## Ge (space group P42/mnm)
r2SCAN shifted to the HSE06 gap results
theoretical onset above band gap: 0.16 eV
onset of direct absorption at 10 per μm: 2.04 eV
direct absorption at 589 nm: 21 per μm
efficiency of an ideal solar cell 0.5 μm thick by direct absorption: 26.4 %

## monoclinic Tl5IF4 (space group C2/m)
r2SCAN+rVV10 shifted to the HSE06 gap results
theoretical onset above band gap: 0.41 eV
onset of direct absorption at 10 per μm: 3.30 eV
direct absorption at 589 nm: 0.00 per μm
efficiency of an ideal solar cell 0.5 μm thick by direct absorption: 5.4 %

## triclinic C11H17N3O4S (space group P-1)
r2SCAN+rVV10 shifted to the HSE06 gap results
theoretical onset above band gap: 0.03 eV
onset of direct absorption at 10 per μm: 3.47 eV
direct absorption at 589 nm: 0.00 per μm
efficiency of an ideal solar cell 0.5 μm thick by direct absorption: 1.5 %

## orthorhombic PuLi2O4 (space group Pnma)
r2SCAN shifted to the HSE06 gap results
theoretical onset above band gap: 0.34 eV
onset of direct absorption at 10 per μm: 2.59 eV
direct absorption at 589 nm: 0.00 per μm
efficiency of an ideal solar cell 0.5 μm thick by direct absorption: 9.9 %

## rhombohedral Sc3HoLi4Se8 (space group R-3m)
r2SCAN shifted to the HSE06 gap results
remark: 4f levels left out
theoretical onset above band gap: 0.85 eV
onset of direct absorption at 10 per μm: 3.08 eV
direct absorption at 589 nm: 0.0094 per μm
efficiency of an ideal solar cell 0.5 μm thick by direct absorption: 5.6 %

## rhombohedral ScLiSe2 (space group R-3m)
r2SCAN shifted to the HSE06 gap results
theoretical onset above band gap: 1.00 eV
onset of direct absorption at 10 per μm: 3.12 eV
direct absorption at 589 nm: 0.00 per μm
efficiency of an ideal solar cell 0.5 μm thick by direct absorption: 2.8 %

## monoclinic C6H20I4N2O2Pb (space group P21/c)
r2SCAN shifted to the HSE06 gap + SOC results
theoretical onset above band gap: 0.00 eV
onset of direct absorption at 10 per μm: 2.59 eV
direct absorption at 589 nm: 3.8 per μm
efficiency of an ideal solar cell 0.5 μm thick by direct absorption: 27.0 %